First-principles data

CH2CHCC on Ru(10-15)
functional: r2SCAN+rVV10//rev-vdW-DF2
remark: the same calculation in rev-vdW-DF2 missed its lab check
ΔEf [CH4(g)/H2(g) reference]: 3.22 eV